Computed values

Sr2IrAuAl4 [Amm2] by DFT-r2SCAN => distance between the nearest iridium and aluminum atoms 2.52 angstrom, distance between the nearest gold and aluminum atoms 2.62 angstrom, distance between the nearest strontium and iridium atoms 3.08 angstrom, distance between the nearest strontium and gold atoms 3.16 angstrom
barium hydrosulfide [No. 62] by DFT-r2SCAN => distance between the nearest hydrogen and sulfur atoms 1.34 angstrom, distance between the nearest barium and sulfur atoms 3.19 angstrom
scandium aluminum chloride ScAlCl6 [No. 5] by r²SCAN+rVV10 => distance between the nearest aluminum and chlorine atoms 2.33 angstrom, distance between the nearest scandium and chlorine atoms 2.48 angstrom
Ti3Nb2Al3 [Immm] by DFT-r2SCAN => Ti–Ti nearest-neighbor distance 2.77 angstrom, distance between the nearest titanium and aluminum atoms 2.82 angstrom, Nb–Nb nearest-neighbor distance 2.83 angstrom
BaZnIn4 [Cmcm] by DFT-r2SCAN => distance between the nearest zinc and indium atoms 2.80 angstrom, In–In nearest-neighbor distance 2.97 angstrom, distance between the nearest barium and indium atoms 3.45 angstrom
Sc-Au-Al compound Sc2Au8Al [No. 71] by DFT-r2SCAN => distance between the nearest gold and aluminum atoms 2.50 angstrom, Au–Au nearest-neighbor distance 2.82 angstrom, distance between the nearest scandium and gold atoms 2.86 angstrom
scandium gold tin silicide Sc2Au2SnSi [No. 6] by DFT-r2SCAN => distance between the nearest gold and silicon atoms 2.63 angstrom, distance between the nearest scandium and gold atoms 2.63 angstrom, distance between the nearest gold and tin atoms 2.75 angstrom
cesium potassium plutonium oxide Cs2KPuO5 [No. 71] by r²SCAN+U => distance between the nearest plutonium and oxygen atoms 1.93 angstrom, distance between the nearest cesium and oxygen atoms 3.02 angstrom, distance between the nearest potassium and oxygen atoms 3.12 angstrom